SiH3Cl(ads) → SiH2Cl(ads) + H(ads) on Si-terminated NiSi2(111) / optB88-vdW//rev-vdW-DF2 (remark: the same calculation in rev-vdW-DF2 missed its lab check) / activation barrier relative to the adsorbed reactant 0.57 eV / saddle-point energy with respect to the gaseous reactant 0.21 eV